Computed values

A neutral vacancy on the tungsten sublattice in tetragonal Cu₄Pd₅W (P4/mmm) (40-atom supercell, elemental reference states) was studied in BEEF-vdW (remark: doubtful: it includes the strain energy of another functional's geometry), where its ΔE_f equals 1.41 eV. A lithium atom occupying a titanium lattice site in monoclinic TiS₃ (P2₁/m) (1 in every 8 substituted) was studied in r2SCAN+rVV10, where its average distance from the impurity site to the 8 nearest atoms equals 2.700 Å and its lattice volume change on a per-atom basis equals 2.065 %.